DFT results

ZnCoZr$_2$ (P4/mmm, no. 123), neutral zinc antisite on the cobalt site, 32-atom cell, from the pure elements
functional: DFT-PBEsol
formation enthalpy: 0.13 eV

PdZr$_2$Si$_2$ (Immm, no. 71), neutral vacancy on the silicon sublattice, 35-atom cell, from the pure elements
functional: DFT-HSE06
remark: doubtful: it includes the strain energy of another functional's geometry
formation enthalpy: 3.06 eV